optB88-vdW//rev-vdW-DF2 gives the reaction Ru(Me-amd)2(CO)* → Ru(Me-amd)2* + CO* on Al/Ru-terminated RuAl(110) (Me-amd: N,N'-dimethylacetamidinate) (remark: the same calculation in rev-vdW-DF2 missed its lab check; the saddle has no imaginary mode on a rigid slab; the barrier may be too low, as DFT didn't follow the whole path) an intrinsic activation energy of the surface step, from the adsorbed reactant of 0.09 eV.

optB88-vdW//rev-vdW-DF2 gives the dissociation (CH3)3CNH2* → (CH3)3CNH* + H* on the Mo(110) surface precovered with 1.1 toluene molecules per nm² (simulation cell of 1.75 nm² in the surface plane) (remark: the same calculation in rev-vdW-DF2 missed its lab check on clean surfaces' barriers; the clean surface's cell may differ in width) a coverage-induced shift of the transition-state energy from its clean-surface value, both relative to the gas phase of 0.07 eV.

LAK on r2SCAN geometries gives rutile GeO2 (P42/mnm) with Ta on 6.25% of the Ge sites (2.2×10²¹ cm⁻³) (periodic array of neutral dopants, at the undoped r2SCAN lattice, no spin-orbit coupling) (remark: not checked against measurements; a negative gap means that bands overlap) a theoretical eigenvalue gap between occupied and empty bands of the doped system on the k-mesh used of -0.023 eV.

LAK on r2SCAN geometries gives an O atom (bonded to 2 In and 2 Zn; 3.28 Å from the defect) at an O vacancy holding one H (charge +1; as H on metal; the missing O was bonded to 1 In and 2 Zn; nearest metals Zn at 1.9 Å, In at 1.9 Å, Zn at 2.4 Å, In at 3.4 Å and In at 3.5 Å) in indium zinc oxide (amorphous, 2 In per 1 Zn) (remark: such values missed their lab check; a learned potential made the glass) a ¹⁷O QCC (C_Q) of 5.13 MHz.

r2SCAN+rVV10 predicts that the antipolar Pbca polymorph of Hf0.5Zr0.5O2 containing 6.25% scandium in its cation sublattice and 3.12% chlorine in its anion sublattice (zero external stress, random alloy modelled by one Hf15Zr15Sc2O62Cl2 SQS) has an average Bader charge of Sc of 2.08 e, an average Bader charge of Hf of 2.73 e, an average Bader charge of Zr of 2.68 e, an average Bader charge of O of -1.35 e and an average Bader charge of Cl of -0.70 e.

r2SCAN+rVV10 gives the ligand transfer F* + HBr → Br* + HF, which hands Br to a top Mg atom (originally bonded to 5 F) on (110) MgF2 (lateral cell area of 1.58 nm²) (remark: the ligand ends on another atom) a zero-point energy correction to the reaction energy, from separated reactants to separated products of 0.05 eV.

r2SCAN on HSE06 geometries gives P on Si's site next to vanadium (V, which isn't a vacancy) on Si's site in 4H-SiC in P63mc (4H polytype, charge +1, spin 1/2, on the quasi-cubic site of Si and the quasi-cubic site of Si, about C1 symmetry, nucleus: Si with 4 C at 1.87 to 1.89 Å, 3.15 Å from the atom with the most spin) a spin-up minus spin-down electron count in the atom's Voronoi cell of 0.011 electrons.

optB88-vdW//rev-vdW-DF2 gives the fragmentation of surface-bound Ir(CH2CHCH2)(CO)3 into surface-bound Ir(CH2CHCH2)(CO)2 and CO on the (111) face of iridium initially covered by 5.6 CO/nm² (simulation cell of 1.61 nm² in the surface plane) (remark: the same calculation in rev-vdW-DF2 missed its lab check on clean surfaces' barriers; a bond is so stretched that an adsorbate may be little more than its pieces; a ligand is bound by another atom than usual; an adsorbed state may be short-lived; the barrier may be far too high, as the path may not begin at the reactant's lowest pose) an intrinsic activation energy of the surface step, from the adsorbed reactant of 0.90 eV.